DFT results

| formula | space group | case | functional | remark | highest Γ-point phonon frequency [cm⁻¹] |
|---|---|---|---|---|---|
| zirconium titanium silicide ZrTiSi | No. 139 | under biaxial strain of -1.2% in the (001) plane | PBEsol | without LO-TO splitting | 358 |
| Y3PdMg2 | P4/mmm | - | PET-OMat-S (machine-learned potential) | without LO-TO splitting | 221 |
| lithium barium phosphide Li4BaP2 | No. 166 | - | PBEsol | without LO-TO splitting | 436 |
| In4As2PSb | I-4 | -1% biaxial strain in the (001) plane | GFN1-xTB (tight binding) | without LO-TO splitting | 319 |
| PbSi3 | P-6m2 | - | r2SCAN | without LO-TO splitting | 453 |
| Cu3Au-type Pt3Cd | - | lattice fixed to that of Pt3In | PBEsol | without LO-TO splitting | 188 |
| zirconium tin telluride ZrSnTe4 | No. 156 | - | rVV10 | without LO-TO splitting | 193 |
| AgGa2SbTe2 | No. 119 | lattice fixed to that of AgGa2AsTe2 | PBEsol | without LO-TO splitting | 240 |
| palladium germanide Pd5Ge | No. 155 | lattice fixed to that of Pd5Sn | HSE06 | without LO-TO splitting | 196 |
| CaClI | C2/m | - | PBEsol+D3 | without LO-TO splitting | 246 |
| AgGaTe2 (silver gallium ditelluride) | No. 122 | [110] axis strained uniaxially by -0.75% | HSE06 | without LO-TO splitting | 204 |
| cadmium zinc selenide Cd3ZnSe4 | No. 121 | - | HSE06 | without LO-TO splitting | 199 |